Calculated properties

| formula | space group | case | theory | remark | result |
|---|---|---|---|---|---|
| Ru2FeAl | Fm-3m | +1.6% biaxial strain in the (110) plane, other dimensions held | HSE | not the ground state | density of states within about 0.2 eV of the Fermi level 0.583 states/eV per atom; spin polarisation near the Fermi level 66.99 %; largest spin moment on one atom 3.446 μB |
| Zr2V2C3 | R3m | - | r²SCAN | - | density of states within about 0.2 eV of the Fermi level 0.470 states/eV per atom |